wurtzite MgS (P63mc), (11-20) surface, 6.0 Å film by PBEsol -> surface energy per unit area 0.6 J/m2
L12 Pd3Sn (Pm-3m), (311) surface, 6.0 Å film by PET-OMat-S+D3(BJ) (machine-learned potential) -> surface energy per unit area 2.0 J/m2